Computed values

* Zn at the Σ3 (112)[1-10] symmetric tilt grain boundary (coherent twin) in bcc Mo, 1.37 solute atoms per nm²: r2SCAN (remark: this method missed its lab check) solute segregation energy from its most stable site in bulk Mo to the most favourable segregation site (negative for exothermic segregation) -0.20 eV